Calculated properties

[DFT (r2SCAN)] Sr2CoO3Cl in P4/nmm, spins ferromagnetic (remark: doubtful: the run may have ended in a false, metastable or unconverged electronic or spin state): magnetic moment per atom = 0.46 μB/atom
[DFT (PBEsol)] tetragonal Au₂NiFe in P4mm: magnetic moment per atom = 0.87 μB/atom
[DFT (LDA)] tetragonal NiPt₂Fe in P4/mmm: magnetic moment per atom = 1.11 μB/atom
[BEEF-vdW] trigonal CuRuF₆ in P3̄1c: magnetic moment per atom = 0.38 μB/atom
[DFT (PBEsol)] hexagonal GaMnVC in P6̄m2: magnetic moment per atom = 0.29 μB/atom
[DFT (PBEsol)] rhombohedral Co₃Pu in R3̄m, +1.5% biaxial strain parallel to (0001) (remark: doubtful): magnetic moment per atom = 0.41 μB/atom
[vdW-DF2] InTi4NiSe8 in F-43m, on the lattice of InCr4NiSe8: magnetic moment per atom = 0.19 μB/atom
[DFT (LDA)] tetragonal Au₂MnSc in P4/mmm (remark: not the ground state): magnetic moment per atom = 0.83 μB/atom
[hybrid DFT (HSE06)] tetragonal Ir₈ReMn in P4/m, spin spiral with a rotation angle of 120°: magnetic moment per atom = 0.00 μB/atom
[DFT (r2SCAN)] MnPtCoAl in F-43m: magnetic moment per atom = 1.25 μB/atom
[optB88-vdW] tetragonal InCu₆V in P4/mmm (remark: not the ground state): magnetic moment per atom = 0.25 μB/atom
[DFT (PBEsol)] AgTlVF6 in F-43m, -4.5% biaxial strain in the (111) plane, other dimensions held: magnetic moment per atom = 0.11 μB/atom
[DFT (r2SCAN)] orthorhombic SnCo₃Mn₂ in Cmmm: magnetic moment per atom = 1.54 μB/atom
[HSEsol] FeCuSn in Cmcm: magnetic moment per atom = 0.00 μB/atom
[DFT (LDA)] W2Co2Ni3 in Cmmm, spins parallel: magnetic moment per atom = 0.40 μB/atom
[DFT (r2SCAN)] trigonal CrW₂Te₄Se₂ in P3m1, FM ordering: magnetic moment per atom = 0.23 μB/atom